We ran r2SCAN meta-GGA on a neutral phosphorus antisite on the arsenic site (P_As) in In₄NPAs₂ (space group Pmm2) (32-atom supercell) and found that its average outward displacement of the defect's nearest neighbors is -0.058 Å and its displacement d_max of the most displaced host atom is 0.067 Å.
We ran r2SCAN+rVV10 on the CaMnF₆ (100) surface (space group C2/m) (3.9 Å thick film) and found that its surface formation energy is 0.47 J/m^2.
When Si substituting for As (site 2 of 6) in In6AlAs6Sb (space group Cm) (1 in 18) is calculated with MACE-MPA-0 (machine-learned potential), the ΔE_sub is 1.24 eV.
We ran WC on a (100) film of Ti₃GaAl₂ (~8 Å slab cut parallel to the {112} planes of the tetragonal parent structure) and found that its average DOS within approximately ±0.2 eV of the Fermi level is 1.217 states/eV per atom.